Relaxed structures from a DFT study of Sr on Ga's site in GaAl7N8 (Cm)

They can include metastable forms and reference structures, such as a clean host or a free molecule. Learned potentials proposed many of the starting structures, and made any amorphous part.

A periodic cell (Al28Ga3N32Sr, charge -1), relaxed in r2SCAN with forces of up to 0.25 eV/Å left:
64
Lattice="-5.0094 -6.2314 -5.3961 5.0094 -6.2314 5.3961 -5.0098 -6.2314 5.3975" pbc="T T T"
Al -4.98 -7.853 -2.657
N -4.359 -9.4 -1.794
Al -2.472 -9.365 -1.79
Al -7.516 -9.35 -1.807
N -4.417 -6.23 -1.823
Al -2.514 -6.23 -1.804
Al -2.471 -3.095 -1.789
N -6.948 -12.462 0.004
Al -4.964 -12.462 0.011
Ga -5.023 -9.359 -0.012
N -1.884 -9.366 0.011
N -6.946 -9.32 -0.02
Al -4.982 -6.23 -0.018
N -1.958 -6.23 -0.002
N -1.883 -3.094 0.012
N -4.381 -7.785 0.845
Al -7.469 -10.858 0.94
Al -2.589 -10.888 0.918
Al -2.498 -7.801 0.893
N 0.631 -7.763 0.909
Al -2.498 -4.66 0.892
N 0.631 -4.699 0.91
N -4.472 -10.905 0.965
N 0.746 -10.594 1.09
N 0.745 -1.868 1.091
Al -4.976 -7.787 2.617
Al -5.01 -14.023 2.739
N -1.89 -14.025 2.694
N -6.883 -10.902 2.749
Al -5.009 -10.9 2.738
N -1.889 -10.898 2.693
Al 0.03 -10.839 2.738
N -1.868 -7.827 2.672
Al 0.008 -7.798 2.677
Al 0.008 -4.663 2.677
N -1.868 -4.633 2.672
N -6.884 -14.02 2.75
N -4.238 -6.23 3.2
Al -2.433 -6.23 3.528
N -4.412 -15.595 3.602
N -4.361 -12.462 3.559
Al -2.463 -12.461 3.589
N -4.412 -9.328 3.603
Al -2.506 -9.342 3.589
N 0.651 -9.292 3.602
N 0.516 -6.231 3.556
Al 2.41 -6.231 3.57
Al -4.973 -15.53 5.43
Ga -5.016 -12.462 5.383
N -1.876 -12.461 5.389
Al -4.973 -9.394 5.43
N -1.937 -9.372 5.376
Ga -0.014 -9.333 5.384
N 2.655 -6.23 5.391
N 0.628 -10.906 6.241
Al -2.493 -14.007 6.29
Al -2.494 -10.916 6.29
Al -2.459 -7.835 6.337
Al 2.42 -7.803 6.314
N 0.537 -7.787 6.362
Al 0.033 -10.905 8.014
N -1.886 -14.002 8.089
N -1.886 -10.921 8.09
Sr -0.003 -12.461 10.771

A periodic cell (Al28Ga3N32Sr, charge +1, atomic moments summing to 1.5 μB), relaxed in r2SCAN with forces of up to 0.20 eV/Å left:
64
Lattice="-5.0094 -6.2314 -5.3961 5.0094 -6.2314 5.3961 -5.0098 -6.2314 5.3975" pbc="T T T"
Al -5.021 -7.85 -2.598
N -4.362 -9.398 -1.811
Al -2.473 -9.371 -1.797
N -4.417 -6.231 -1.837
Al -2.506 -6.231 -1.801
Al -2.472 -3.089 -1.796
N -6.978 -12.461 0.005
N -1.897 -9.364 0.007
N -6.946 -9.321 -0.026
Ga -5.014 -9.35 -0.014
Al -4.991 -6.231 -0.009
N -1.957 -6.231 -0.002
N -1.897 -3.098 0.007
Sr -9.934 -12.459 0.065
N -4.469 -10.915 0.946
Al -2.583 -10.889 0.907
Al -7.385 -10.848 0.943
N -4.387 -7.78 0.857
Al -2.504 -7.796 0.896
N 0.635 -7.78 0.911
Al -2.504 -4.665 0.895
N 0.634 -4.682 0.911
N 0.761 -10.529 1.118
N 0.76 -1.928 1.115
Al -4.999 -7.789 2.623
N -6.885 -14.023 2.745
Al -5.004 -14.022 2.729
N -1.899 -14.025 2.684
N -6.885 -10.9 2.745
Al -5.003 -10.902 2.729
N -1.899 -10.898 2.684
N -1.876 -7.819 2.675
Al 0.002 -7.787 2.68
Al 0.002 -4.673 2.68
N -1.876 -4.642 2.675
Al -0.013 -10.842 2.802
N -4.28 -6.23 3.27
Al -2.438 -6.23 3.52
N -4.417 -15.599 3.596
Al -2.513 -15.586 3.58
N -4.371 -12.462 3.56
Al -2.478 -12.462 3.587
N -4.418 -9.325 3.596
Al -2.514 -9.338 3.58
N 0.648 -9.294 3.585
N 0.53 -6.231 3.56
Al 2.43 -6.23 3.563
Al -5.02 -15.483 5.377
Ga -5.025 -12.462 5.379
N -1.882 -12.462 5.379
Al -5.019 -9.438 5.379
N -1.937 -9.371 5.37
Ga -0.005 -9.343 5.383
Al 0.037 -6.231 5.389
N 2.756 -6.231 5.383
Al -2.484 -14.001 6.286
Al -2.484 -10.922 6.285
N 0.623 -10.914 6.253
Al -2.38 -7.844 6.339
N 0.54 -7.779 6.342
Al 2.427 -7.804 6.304
Al 0.01 -10.903 8.019
N -1.892 -14.004 8.083
N -1.893 -10.919 8.082

A periodic cell (Al28Ga3N32Sr, charge +3), relaxed in r2SCAN with forces of up to 0.72 eV/Å left:
64
Lattice="-5.0094 -6.2314 -5.3961 5.0094 -6.2314 5.3961 -5.0098 -6.2314 5.3975" pbc="T T T"
N -3.976 -7.016 -4.021
N -3.883 -5.72 -3.911
Al -5.055 -7.753 -2.507
N -4.415 -9.363 -1.86
Al -2.545 -9.391 -1.852
Al -2.522 -6.271 -1.717
N -4.425 -6.297 -1.561
Sr -0.246 -11.473 -0.25
N -7.049 -9.415 0.007
N -1.95 -9.361 -0.009
Ga -5.074 -9.341 -0.023
N -1.92 -6.267 0.048
Ga 0.02 -6.136 0.025
N -1.913 -3.106 -0.017
Al -7.162 -11.048 0.907
N -4.537 -10.916 0.937
N -4.451 -7.822 0.926
N 0.614 -7.77 0.901
Al -2.519 -4.684 0.902
N 0.624 -4.557 0.929
Al -2.688 -10.891 0.951
Al -2.592 -7.792 0.951
Al -4.984 -13.998 2.616
N -6.881 -14.039 2.746
N -1.906 -14.04 2.687
Al -5.018 -10.94 2.723
N -1.88 -10.942 2.67
N -1.901 -7.85 2.675
Al -5.024 -7.789 2.7
Al -0.037 -7.824 2.654
N -1.918 -4.655 2.669
Al -0.051 -4.668 2.684
N -6.902 -10.957 2.771
Al -0.012 -11.04 2.936
N -4.299 -6.231 3.323
N 0.615 -9.391 3.479
Al -2.454 -6.26 3.532
Al 2.418 -6.278 3.515
N 0.558 -6.247 3.454
N -4.455 -15.579 3.568
Al -2.533 -15.612 3.586
N -4.381 -12.488 3.568
Al -2.49 -12.49 3.612
N -4.407 -9.364 3.574
Al -2.501 -9.359 3.578
Al 2.495 -9.354 3.556
Al -5.277 -14.94 5.075
Al -5.121 -9.555 5.223
Ga -0.016 -9.364 5.325
N -1.715 -6.273 5.277
Al 0.192 -6.256 5.295
N -1.946 -12.479 5.424
N -1.983 -9.352 5.384
N 2.658 -6.217 5.371
Al -0.053 -12.497 5.526
N 0.621 -10.908 6.227
Al -2.516 -14.058 6.303
Al -2.496 -10.904 6.307
N 0.57 -7.822 6.277
Al 2.461 -7.796 6.287
Al -2.222 -7.738 6.26
Al 0.031 -10.9 7.934
N -1.911 -14.052 8.082
N -1.871 -10.934 8.097

A periodic cell (Al28Ga3N32Sr, charge +3, atomic moments summing to 1.4 μB), relaxed in r2SCAN with forces of up to 0.59 eV/Å left:
64
Lattice="-5.0094 -6.2314 -5.3961 5.0094 -6.2314 5.3961 -5.0098 -6.2314 5.3975" pbc="T T T"
N -4.157 -7.145 -4.152
N -3.909 -5.826 -3.897
Al -5.051 -7.766 -2.529
Al -7.536 -9.379 -1.802
N -4.404 -9.365 -1.849
Al -2.527 -9.378 -1.843
Al -2.496 -3.114 -1.819
Al -2.519 -6.259 -1.743
N -4.423 -6.3 -1.587
N -7.056 -9.421 0.024
N -1.924 -9.377 0.001
Ga -5.075 -9.348 -0.023
N -1.931 -6.251 0.038
Ga 0.003 -6.133 0.013
N -1.897 -3.082 -0.002
N -4.437 -7.811 0.907
Al -2.569 -7.785 0.934
N 0.621 -7.759 0.904
Al -2.507 -4.667 0.895
N 0.622 -4.55 0.924
Al -7.174 -11.047 0.957
N -4.53 -10.905 0.952
Al -2.674 -10.885 0.953
Al -4.996 -13.99 2.639
N -6.877 -14.032 2.743
N -1.909 -14.039 2.707
Al -5.007 -10.918 2.746
N -1.88 -10.937 2.678
Al -5.027 -7.809 2.671
N -1.892 -7.849 2.668
Al -0.029 -7.824 2.652
Al -0.04 -4.658 2.68
N -1.905 -4.645 2.668
N -6.876 -10.93 2.793
Al -0.016 -11.035 2.924
N -4.256 -6.22 3.214
N 0.625 -9.391 3.475
Al -2.404 -6.254 3.521
Al 2.391 -6.264 3.512
N 0.536 -6.244 3.47
N -4.443 -15.592 3.576
N -4.376 -12.475 3.572
Al -2.492 -12.486 3.619
N -4.397 -9.335 3.589
Al -2.498 -9.35 3.586
Sr -5.237 -17.891 5.1
Al -5.226 -15.02 5.119
Al -5.085 -9.467 5.267
Ga -0.026 -9.342 5.325
N -1.754 -6.27 5.301
Al 0.178 -6.248 5.323
N -1.935 -12.473 5.427
N -1.988 -9.339 5.393
N 2.625 -6.215 5.373
Al -0.043 -12.484 5.511
N 0.626 -10.893 6.21
Al -2.51 -14.049 6.305
Al -2.501 -10.9 6.302
N 0.568 -7.818 6.295
Al 2.455 -7.795 6.309
Al -2.301 -7.74 6.295
Al 0.02 -10.858 7.913
N -1.91 -14.034 8.091
N -1.874 -10.932 8.097

A periodic cell (Al28Ga3N32Sr, atomic moments summing to 0.8 μB), relaxed in r2SCAN with forces of up to 0.22 eV/Å left:
64
Lattice="-5.0094 -6.2314 -5.3961 5.0094 -6.2314 5.3961 -5.0098 -6.2314 5.3975" pbc="T T T"
Sr -4.912 -6.236 -5.266
Al -5.009 -7.864 -2.621
N -4.359 -9.402 -1.802
Al -2.472 -9.371 -1.796
N -4.42 -6.23 -1.849
Al -2.511 -6.23 -1.81
Al -2.473 -3.09 -1.797
N -6.982 -12.462 0.013
N -1.893 -9.359 0.006
N -6.941 -9.311 -0.029
Ga -5.014 -9.348 -0.006
Al -4.986 -6.23 -0.02
N -1.961 -6.23 -0.01
N -1.894 -3.101 0.006
N -4.469 -10.915 0.946
Al -2.582 -10.894 0.901
Al -7.422 -10.837 0.936
N -4.384 -7.773 0.858
Al -2.502 -7.795 0.893
N 0.632 -7.759 0.913
Al -2.503 -4.665 0.893
N 0.632 -4.701 0.914
N 0.752 -10.516 1.1
N 0.754 -1.952 1.105
Al -4.99 -7.779 2.635
N -6.888 -14.024 2.741
Al -5.006 -14.02 2.722
N -1.895 -14.025 2.681
N -6.888 -10.899 2.74
Al -5.006 -10.902 2.721
N -1.894 -10.897 2.681
N -1.876 -7.816 2.675
Al 0.005 -7.783 2.684
Al 0.004 -4.678 2.685
N -1.876 -4.644 2.675
Al 0.001 -10.828 2.771
N -4.287 -6.229 3.29
N -4.368 -12.461 3.55
Al -2.461 -6.23 3.53
N -4.415 -15.587 3.594
Al -2.511 -15.583 3.58
Al -2.473 -12.461 3.581
N -4.415 -9.335 3.594
Al -2.511 -9.34 3.58
N 0.65 -9.29 3.593
N 0.535 -6.23 3.57
Al 2.442 -6.23 3.576
Al -5.005 -15.488 5.39
Ga -5.025 -12.462 5.369
N -1.876 -12.462 5.373
Al -5.007 -9.438 5.388
N -1.933 -9.381 5.367
Ga -0.005 -9.345 5.388
Al 0.027 -6.23 5.395
N 2.747 -6.23 5.389
Al -2.488 -13.997 6.286
Al -2.487 -10.926 6.286
N 0.625 -10.919 6.254
Al -2.408 -7.855 6.333
N 0.538 -7.777 6.342
Al 2.425 -7.797 6.297
Al 0.019 -10.911 8.032
N -1.892 -14.006 8.081
N -1.892 -10.917 8.081

A periodic cell (Al28Ga3N32Sr, charge +2, atomic moments summing to 2.3 μB), relaxed in r2SCAN with forces of up to 0.25 eV/Å left:
64
Lattice="-5.0094 -6.2314 -5.3961 5.0094 -6.2314 5.3961 -5.0098 -6.2314 5.3975" pbc="T T T"
Al -5.007 -7.839 -2.616
N -4.359 -9.387 -1.803
Al -2.476 -9.354 -1.794
Al -7.51 -9.348 -1.799
N -4.41 -6.231 -1.834
Al -2.502 -6.23 -1.805
Al -2.476 -3.106 -1.793
N -7.025 -12.463 0.005
Al -5.047 -12.461 0.012
Ga -5.012 -9.353 -0.015
N -1.887 -9.363 0.004
N -6.939 -9.321 -0.008
Al -4.985 -6.23 -0.025
N -1.945 -6.23 -0.007
N -1.887 -3.096 0.004
N -4.46 -10.935 0.94
Al -7.434 -10.846 0.948
Al -2.58 -10.833 0.95
N -4.369 -7.768 0.864
Al -2.482 -7.792 0.886
N 0.64 -7.773 0.93
Al -2.481 -4.669 0.886
N 0.64 -4.689 0.931
N 0.722 -10.577 1.081
N 0.722 -1.884 1.081
Al -5.017 -7.864 2.596
N -6.88 -14.022 2.737
Al -5 -14.006 2.736
N -1.892 -14.023 2.698
N -6.881 -10.901 2.736
Al -5 -10.918 2.737
N -1.892 -10.901 2.698
N -1.876 -7.82 2.676
Al 0.007 -7.803 2.69
Al 0.007 -4.657 2.691
N -1.875 -4.64 2.676
Al 0.001 -10.854 2.78
N -4.248 -6.23 3.156
Al -2.366 -6.23 3.523
Al 2.402 -6.23 3.512
N -4.409 -15.59 3.602
N -4.36 -12.462 3.569
Al -2.472 -12.462 3.605
N -4.41 -9.333 3.602
Al -2.502 -9.344 3.596
N 0.65 -9.305 3.591
N 0.518 -6.231 3.6
Al -5.006 -15.484 5.392
Ga -5.014 -12.462 5.385
N -1.87 -12.461 5.394
Al -5.005 -9.441 5.393
N -1.93 -9.371 5.387
Ga -0.003 -9.339 5.38
Sr -4.952 -6.23 5.366
N 2.68 -6.23 5.395
Al -2.484 -13.999 6.289
Al -2.484 -10.924 6.288
N 0.641 -10.924 6.26
Al 2.429 -7.858 6.347
Al -2.425 -7.847 6.346
N 0.549 -7.757 6.335
Al -0.007 -10.828 7.992
N -1.888 -14.003 8.101
N -1.888 -10.92 8.1

A periodic cell (Al56Ga7N64Sr, charge -1), relaxed in r2SCAN with forces of up to 0.14 eV/Å left:
128
Lattice="-10.0192 -6.2314 0.0014 10.0192 -6.2314 -0.0014 -0.0004 -6.2314 10.7936" pbc="T T T"
N -1.907 -9.351 0.016
Al 0.02 -9.296 0.04
N -6.969 -6.232 0.006
Al -5.04 -6.231 0.006
N 3.14 -6.232 0.004
Al 5.09 -6.232 0.006
Al 0.02 -3.167 0.04
N -1.907 -3.113 0.017
Al -2.594 -10.886 0.924
Al 2.524 -10.857 0.943
Al -7.495 -7.838 0.944
Al -2.512 -7.789 0.907
N 0.621 -7.766 0.924
Al 2.518 -7.775 0.904
Al 7.425 -7.809 0.923
N -4.407 -7.747 0.927
N -4.408 -4.715 0.927
Al -2.512 -4.674 0.907
N 0.621 -4.697 0.924
Al 2.518 -4.688 0.904
N 5.548 -7.803 0.963
N 5.548 -4.66 0.962
N 0.722 -10.609 1.087
N 0.723 -1.855 1.088
Al -5.043 -10.899 2.728
N -1.907 -10.902 2.703
Al 0.009 -10.856 2.737
N 3.141 -10.91 2.734
N -6.877 -7.785 2.735
Al -4.996 -7.787 2.716
N -1.9 -7.797 2.701
Al 0.008 -7.791 2.699
N 3.084 -7.788 2.717
Al 4.977 -7.796 2.727
N 8.113 -7.793 2.702
Al -4.996 -4.676 2.716
N -1.9 -4.667 2.702
Al 0.008 -4.671 2.699
N 3.084 -4.676 2.718
Al 0.009 -1.607 2.738
Al -2.497 -12.463 3.594
N 0.584 -12.463 3.6
Al 2.495 -12.463 3.595
Al 2.504 -9.352 3.606
Al -7.516 -9.342 3.608
N -4.419 -9.348 3.611
Al -2.52 -9.349 3.597
N 0.613 -9.322 3.612
N 5.6 -9.346 3.611
Al 7.5 -9.346 3.596
N -4.371 -6.231 3.572
Al -2.48 -6.232 3.598
N 0.577 -6.231 3.599
Al 2.475 -6.232 3.603
N 5.62 -6.232 3.565
N 0.613 -3.141 3.613
N -1.911 -12.463 5.4
Al -0.004 -12.463 5.401
N 3.042 -12.463 5.402
Ga 4.996 -12.463 5.397
N -1.977 -9.35 5.402
Ga -0.026 -9.358 5.405
N -6.913 -9.347 5.404
Al -5.011 -9.344 5.404
N 3.106 -9.347 5.402
Al 5.008 -9.35 5.403
N 8.043 -9.344 5.401
Ga 9.994 -9.336 5.404
N -1.906 -6.231 5.403
Al 0.006 -6.231 5.397
N 3.042 -6.231 5.402
Ga 4.995 -6.231 5.403
Al -2.506 -14.015 6.309
N 0.603 -13.982 6.327
Al 2.496 -14.027 6.302
Al -7.521 -10.898 6.308
N -4.395 -10.873 6.319
Al -2.507 -10.91 6.309
N 0.603 -10.943 6.327
Al 2.496 -10.898 6.302
N 5.616 -10.874 6.319
Al 7.508 -10.91 6.305
N -4.403 -7.82 6.32
Al -2.511 -7.785 6.307
N 0.608 -7.787 6.269
Al 2.497 -7.796 6.306
N 5.624 -7.82 6.318
N 0.609 -4.676 6.268
Al 0.016 -7.786 8.035
Al 0.016 -4.677 8.034
N -1.903 -14.018 8.104
Al 0.001 -14.017 8.106
N 3.087 -14.032 8.092
N -6.871 -10.875 8.085
Al -4.991 -10.892 8.1
N -1.903 -10.908 8.104
Al 0.001 -10.908 8.106
N 3.087 -10.894 8.092
Al 4.98 -10.893 8.087
N 8.12 -10.919 8.097
Al -5.039 -7.802 8.088
N -1.899 -7.776 8.099
N 3.148 -7.819 8.083
Al 5.028 -7.802 8.098
N 0.755 -6.231 8.627
Al -7.465 -12.463 8.93
N 5.523 -12.463 8.94
Al -2.477 -15.59 9.003
N 0.58 -15.587 8.999
Al 2.49 -15.587 8.991
N -4.426 -12.463 9
Al -2.52 -12.463 8.997
N 0.632 -12.463 8.955
Al 2.538 -12.463 9.006
Al 7.412 -12.463 8.968
N 5.648 -9.358 8.956
N -4.371 -9.336 8.958
Al -2.476 -9.336 9.004
N 0.58 -9.339 9
Al 2.49 -9.339 8.99
N 3.065 -15.563 10.775
N -1.967 -12.463 10.792
Ga -0.011 -12.463 10.784
N 7.652 -12.463 10.791
Sr 9.987 -12.466 10.767
Ga -5.026 -9.359 10.786
N 3.065 -9.363 10.775
Ga 4.993 -9.335 10.784

A periodic cell (Al56Ga7N64Sr, atomic moments summing to 0.8 μB), relaxed in r2SCAN with forces of up to 0.19 eV/Å left:
128
Lattice="-10.0192 -6.2314 0.0014 10.0192 -6.2314 -0.0014 -0.0004 -6.2314 10.7936" pbc="T T T"
N -1.911 -9.346 0.014
Al 0.007 -9.31 0.034
Al -5.037 -6.229 0.006
N -1.967 -6.228 0.001
N 3.137 -6.234 0.003
Al 5.078 -6.231 0.007
Al -0.001 -3.212 0.026
N -1.902 -3.11 0.017
Al -2.563 -10.895 0.919
Al 2.512 -10.856 0.943
Al -2.513 -7.789 0.911
N 0.621 -7.783 0.927
Al 2.52 -7.776 0.905
Al 7.438 -7.799 0.923
N -4.414 -7.746 0.927
N -4.41 -4.713 0.925
Al -2.516 -4.673 0.914
N 0.631 -4.7 0.934
Al 2.532 -4.696 0.909
Al -7.44 -7.849 0.957
N 5.565 -7.793 0.955
N 5.571 -4.671 0.954
N 0.691 -10.666 1.056
N 0.736 -1.907 1.136
Al -5.026 -10.9 2.722
N -1.906 -10.9 2.706
Al 0.001 -10.867 2.729
N 3.134 -10.91 2.727
Al 5.019 -10.906 2.714
N -6.869 -7.786 2.741
Al -4.983 -7.785 2.723
N -1.901 -7.793 2.703
Al 0.006 -7.79 2.703
N 3.092 -7.787 2.713
Al 4.985 -7.794 2.722
N 8.116 -7.79 2.705
N -1.897 -4.665 2.704
Al 0.007 -4.679 2.709
N 3.098 -4.676 2.716
Al -0.011 -14.061 2.789
Al -2.498 -12.456 3.6
N 0.591 -12.464 3.604
Al 2.503 -12.461 3.601
Al -7.494 -9.348 3.614
N -4.412 -9.348 3.611
Al -2.514 -9.348 3.599
N 0.619 -9.328 3.597
Al 2.511 -9.349 3.606
N 5.603 -9.346 3.606
Al 7.498 -9.346 3.598
N -4.368 -6.226 3.573
Al -2.477 -6.229 3.603
N 0.584 -6.233 3.6
Al 2.484 -6.232 3.6
N 5.625 -6.232 3.564
N 0.629 -3.146 3.612
Ga -0.021 -15.561 5.411
Ga -5.013 -12.459 5.402
N -1.903 -12.458 5.402
Al 0.002 -12.455 5.408
N 3.047 -12.46 5.404
Ga 5.001 -12.459 5.399
Ga -0.018 -9.359 5.391
N 3.112 -9.351 5.401
N -6.903 -9.339 5.407
Al -5.001 -9.343 5.405
N -1.966 -9.343 5.404
Al 5.013 -9.345 5.4
N 8.052 -9.342 5.401
N -1.899 -6.227 5.407
Al 0.008 -6.229 5.39
N 3.052 -6.228 5.4
Al -2.503 -14.01 6.308
N 0.607 -13.979 6.33
Al 2.502 -14.022 6.306
Al -7.501 -10.892 6.299
N -4.386 -10.87 6.321
Al -2.5 -10.905 6.308
N 0.607 -10.934 6.331
Al 2.502 -10.897 6.306
N 5.618 -10.868 6.32
Al 7.506 -10.906 6.303
N -4.399 -7.817 6.323
Al -2.511 -7.78 6.304
N 0.625 -7.779 6.265
Al 2.516 -7.797 6.294
N 5.63 -7.817 6.317
N 0.625 -4.68 6.269
Al 10.013 -10.862 8.02
Al -0.002 -7.813 8.007
Al -4.985 -14.032 8.095
N -1.901 -14.012 8.105
Al 0.002 -14.009 8.109
N 3.094 -14.026 8.096
Al 4.987 -14.024 8.09
N -6.867 -10.869 8.083
Al -4.983 -10.885 8.097
N -1.899 -10.902 8.108
Al 0.004 -10.905 8.107
N 3.093 -10.892 8.097
Al 4.987 -10.894 8.09
N 8.121 -10.912 8.096
N -1.894 -7.771 8.101
N 3.147 -7.817 8.08
N 0.758 -6.215 8.571
Al -7.419 -12.456 8.916
Al -2.48 -15.581 9.004
N 0.583 -15.584 8.998
Al 2.494 -15.578 8.991
N -4.432 -12.459 9.002
Al -2.521 -12.458 8.998
N 0.63 -12.455 8.962
Al 2.537 -12.46 9.006
N 5.54 -12.459 8.953
Al 7.426 -12.455 8.979
N 5.647 -9.354 8.955
N -4.371 -9.331 8.961
Al -2.482 -9.333 9.002
N 0.583 -9.32 9.01
Al 2.5 -9.341 8.992
Sr 0.069 -6.338 10.732
N 3.061 -15.567 10.779
Ga 4.992 -15.584 10.787
N -6.993 -12.474 10.793
Ga -0.013 -12.478 10.787
N 7.752 -12.465 10.79
N 3.072 -9.368 10.78
Ga 5.01 -9.345 10.785

A periodic cell (Al28Ga3N32Sr, net moment 1 μB), relaxed in HSE06 with forces of up to 0.25 eV/Å left:
64
Lattice="-5.0094 -6.2314 -5.3961 5.0094 -6.2314 5.3961 -5.0098 -6.2314 5.3975" pbc="T T T"
Al -5.028 -7.844 -2.564
N -4.358 -9.394 -1.81
Al -2.461 -9.364 -1.786
N -4.421 -6.223 -1.839
Al -2.51 -6.216 -1.806
N -6.97 -12.463 0.008
Al -4.97 -12.449 -0.003
Ga -5.019 -9.351 -0.003
N -6.94 -9.318 -0.029
N -1.893 -9.349 0.008
Al -4.987 -6.22 -0.012
N -1.958 -6.218 -0.006
N -1.897 -3.089 0.003
Sr 0.075 -0.113 0.08
N -4.453 -10.905 0.943
Al -2.559 -10.888 0.904
Al -7.482 -10.842 0.933
N -4.385 -7.773 0.85
Al -2.498 -7.79 0.892
N 0.622 -7.761 0.902
Al -2.51 -4.661 0.897
N 0.632 -4.682 0.912
N 0.714 -10.633 1.047
N 0.785 -1.992 1.15
Al -4.99 -7.766 2.622
Al -4.998 -14.014 2.741
N -1.898 -14.017 2.681
N -6.885 -10.895 2.735
Al -5.006 -10.896 2.712
N -1.895 -10.89 2.692
Al 0.018 -10.825 2.72
N -1.878 -7.81 2.676
Al 0.007 -7.79 2.674
Al 0.004 -4.674 2.684
N -1.875 -4.633 2.674
N -6.882 -14.015 2.751
N -4.285 -6.221 3.287
Al -2.458 -6.222 3.527
N -4.416 -15.58 3.598
Al -2.52 -15.581 3.587
N -4.368 -12.446 3.558
Al -2.474 -12.446 3.586
N -4.416 -9.319 3.596
Al -2.504 -9.336 3.58
N 0.641 -9.295 3.595
Al 2.526 -9.32 3.584
N 0.533 -6.229 3.563
Al 2.439 -6.225 3.574
Al -4.986 -15.538 5.42
Ga -5.022 -12.469 5.377
N -1.88 -12.462 5.381
Al -5.027 -9.467 5.363
N -1.931 -9.375 5.374
Ga 0 -9.345 5.378
N 2.75 -6.227 5.387
Al -2.501 -14.007 6.285
Al -2.483 -10.923 6.29
N 0.62 -10.908 6.259
Al -2.328 -7.837 6.337
N 0.522 -7.774 6.347
Al 2.407 -7.787 6.3
Al 0.021 -10.901 8.042
N -1.892 -14.001 8.079
N -1.894 -10.909 8.083

A periodic cell (Al28Ga3N32Sr, charge -1), relaxed in HSE06:
64
Lattice="-5.0094 -6.2314 -5.3961 5.0094 -6.2314 5.3961 -5.0098 -6.2314 5.3975" pbc="T T T"
Al -4.978 -7.852 -2.661
N -4.361 -9.4 -1.793
Al -2.472 -9.364 -1.791
Al -7.516 -9.349 -1.808
N -4.417 -6.23 -1.823
Al -2.515 -6.23 -1.802
Al -2.471 -3.096 -1.79
N -6.944 -12.462 0.003
Al -4.954 -12.462 0.01
Ga -5.026 -9.359 -0.012
N -1.886 -9.366 0.011
N -6.947 -9.321 -0.02
Al -4.984 -6.23 -0.017
N -1.959 -6.23 0
N -1.886 -3.094 0.011
N -4.385 -7.787 0.847
Al -7.467 -10.86 0.941
Al -2.585 -10.89 0.917
Al -2.499 -7.801 0.894
N 0.628 -7.763 0.904
Al -2.499 -4.66 0.894
N 0.628 -4.697 0.904
N -4.47 -10.903 0.966
N 0.743 -10.608 1.083
N 0.743 -1.853 1.083
Al -4.976 -7.784 2.621
Al -5.009 -14.025 2.739
N -1.89 -14.025 2.694
Al -5.009 -10.899 2.739
N -1.89 -10.898 2.693
Al 0.032 -10.84 2.736
N -1.868 -7.827 2.673
Al 0.009 -7.798 2.674
Al 0.009 -4.663 2.674
N -1.868 -4.633 2.672
N -6.885 -14.02 2.751
N -6.884 -10.904 2.75
N -4.242 -6.23 3.219
Al -2.432 -6.23 3.53
N -4.412 -15.597 3.604
N -4.362 -12.462 3.561
Al -2.462 -12.462 3.589
N -4.412 -9.326 3.604
Al -2.507 -9.343 3.588
N 0.648 -9.292 3.603
N 0.518 -6.23 3.554
Al 2.411 -6.23 3.569
Al -4.975 -15.535 5.431
Ga -5.019 -12.462 5.381
N -1.879 -12.462 5.39
Al -4.975 -9.389 5.431
N -1.938 -9.371 5.376
Ga -0.016 -9.333 5.384
Sr -5.008 -6.23 5.375
N 2.674 -6.23 5.389
N 0.624 -10.905 6.243
Al -2.495 -14.008 6.29
Al -2.495 -10.915 6.29
Al -2.458 -7.833 6.337
Al 2.424 -7.801 6.313
N 0.54 -7.789 6.362
Al 0.034 -10.908 8.018
N -1.888 -14.003 8.089
N -1.888 -10.92 8.089

A periodic cell (Al28Ga3N32Sr, net moment 1 μB), relaxed in HSE06 with forces of up to 0.26 eV/Å left:
64
Lattice="-5.0094 -6.2314 -5.3961 5.0094 -6.2314 5.3961 -5.0098 -6.2314 5.3975" pbc="T T T"
Al -4.99 -7.829 -2.665
N -4.368 -9.382 -1.792
Al -2.481 -9.353 -1.777
N -4.417 -6.23 -1.807
Al -2.516 -6.23 -1.795
Al -2.481 -3.107 -1.777
N -6.965 -12.461 0.002
Al -4.96 -12.462 0.03
N -2.289 -12.462 0.002
Ga -5.026 -9.366 -0.009
N -1.892 -9.363 0.017
N -6.951 -9.325 -0.002
Al 0.022 -9.309 0.049
Al -4.996 -6.23 -0.022
N -1.956 -6.23 0.006
Ga -0.009 -6.23 -0.003
Al 0.022 -3.151 0.049
N -1.892 -3.097 0.017
Al -2.566 -10.895 0.928
N -4.376 -7.771 0.866
Al -2.484 -7.802 0.892
N 0.628 -7.773 0.916
Al -2.484 -4.658 0.892
N 0.628 -4.688 0.915
Al -7.481 -10.861 0.956
N -4.458 -10.905 0.972
N 0.714 -10.654 1.065
N 0.714 -1.806 1.065
Al -5.024 -7.876 2.592
Al -5.009 -14.017 2.746
N -1.898 -14.024 2.709
Al -5.01 -10.906 2.746
N -1.899 -10.898 2.709
Al 0.019 -10.863 2.732
N -1.869 -7.831 2.678
Al 0.015 -7.81 2.682
Al 0.015 -4.65 2.681
N -1.869 -4.629 2.679
N -6.887 -14.02 2.754
N -6.887 -10.903 2.754
N -4.201 -6.23 3.085
Al -2.305 -6.23 3.534
N -4.412 -15.602 3.621
Al -2.503 -15.571 3.601
N -4.366 -12.462 3.574
Al -2.467 -12.461 3.6
Al -2.503 -9.351 3.602
N -4.412 -9.322 3.621
N 0.641 -9.31 3.604
N 0.501 -6.23 3.571
Al 2.392 -6.23 3.587
Sr -4.967 -6.23 5.25
N -1.884 -12.461 5.403
N -1.942 -9.367 5.395
Ga -0.017 -9.326 5.388
Al -2.501 -14.005 6.295
Al -2.501 -10.918 6.295
N 0.633 -10.921 6.262
Al 2.444 -7.797 6.324
Al -2.472 -7.83 6.351
N 0.551 -7.788 6.369
Al -0.015 -10.816 7.988
N -1.896 -14.001 8.107
N -1.896 -10.922 8.107
